Calculated properties

| Compound | Symmetry | Case | Theory | Remark | Diffusion activation energy at constant vacancy concentration [eV] |
|---|---|---|---|---|---|
| PtAl₂ | Fm-3m, no. 225 | Ti diffusion via vacancies, on Al's site, paired with a vacancy of Al | optB86b-vdW on r2SCAN geometries | the same calculation in r2SCAN missed its lab check | 0.97 |
| RhAl | Pm-3m, no. 221 | vanadium diffusion via vacancies, on Rh's site, paired with a vacancy of Rh | DFT (r2SCAN) | this method missed its lab check; an upper bound | 3.55 |
| TaN | P-62m, no. 189 | Rh diffusion via vacancies, on Ta's site, paired with a vacancy of Ta | RPBE on r2SCAN geometries | the same calculation in r2SCAN missed its lab check; may not be converged with the cell's size | 3.19 |
| MoP | P-6m2, no. 187 | Na diffusion via vacancies, on Mo's site, paired with a vacancy of Mo | optB86b-vdW on r2SCAN geometries | the same calculation in r2SCAN missed its lab check; a structure wasn't relaxed in its final electronic state | 3.68 |